Calculated properties

Q: What does PET-MAD-S 1.6 (machine-learned potential) give for the (001) surface of Sc3SiSe in P21/m (15.1 Å film)?
A: The surface energy γ is 0.97 J/m2.